Simulation summary

## CsVMo2O8 [P-3m1, No. 164]
r2SCAN+U results
ρ_calc: 3.68 g/cc
energy above the lowest-energy combination of other phases: -2 meV/atom

## (C2H8N)2(Br2)Br2 [Pmna, No. 53]
r2SCAN+D4 results
ρ_calc: 2.20 g/cc
energy above the lowest-energy combination of other phases: 81 meV/atom